{"formula": "zinc-blende gallium(III) nitride (110)", "sg": "F4̄3m", "case": "8.0 Å thick layer", "experiment": "bulk GaN (zincblende, F-43m): band gap = 3.23 eV (direct, modulated photoreflectance)", "xc": "LDA", "calculated band gap Eg [eV]": 1.5}
{"formula": "molybdenum ditelluride", "case": "Re dopant on a Mo site in a sheet, 14.3% Re-doped", "xc": "LDA", "work function φ [eV]": 3.9}
{"formula": "orthorhombic HfMoSi (100)", "sg": "Pnma", "case": "10.4 Å thick layer", "xc": "GGA-PBEsol", "surface energy γ [J/m2]": 3.2}
{"formula": "monoclinic Ga₂AsN", "sg": "Cm", "xc": "MACE-MPA-0+D3(BJ) (machine-learned potential)", "heat of formation [eV atom⁻¹]": -0.2}
{"formula": "zinc-blende GaP", "sg": "F-43m", "case": "(110) surface, 7.8 Å film", "experiment": "surface energy = 1.5 J/m² (single crystal, (110) face, indentation bend fracture)", "xc": "WC", "surface energy γ [J/m2]": 0.9}
{"formula": "2H-tin(IV) sulfide", "sg": "P3̄m1", "case": "free-standing 2D crystal, 2 monolayers", "experiment": "SnS2 (P-3m1): band gap = 2.27 eV (monolayer)", "xc": "LDA", "calculated band gap Eg [eV]": 1.4}
{"formula": "Mo₄Se₃STe₄", "case": "free-standing 2D crystal", "xc": "PBE0@PBE", "remark": "doubtful", "E_vac − E_CBM [eV]": 3.6}
{"formula": "GeSiO4", "sg": "P21/c", "case": "(010) surface, 6.6 Å film", "xc": "GGA-PBE", "calculated Eg^dir [eV]": 2.847}
{"formula": "monoclinic ordered Cd₀.₆Hg₀.₄Te", "sg": "Cm", "xc": "GGA-PBE", "a-axis length [Å]": 8.132, "b-axis lattice constant [Å]": 4.696, "lattice constant c [Å]": 19.34}
{"formula": "Si2CGe", "sg": "R3m", "case": "neutral Si-on-Ge antisite (site 1 of 2), 32-atom cell", "xc": "rSCAN", "N(E) within ~0.4 eV of EF [states/eV per atom]": 0.179}
{"formula": "trigonal ordered Ga₀.₅Al₀.₅Bi", "sg": "P3m1", "xc": "GGA-PBEsol", "heat of formation [eV atom⁻¹]": 0.1}
{"formula": "cubic hafnium orthosilicate (110)", "sg": "F4̄3m", "case": "11.7 Å thick layer", "experiment": "bulk HfSiO4 (amorphous): band gap = 6.0 eV", "xc": "HSE06@PBE", "calculated band gap Eg [eV]": 2.5}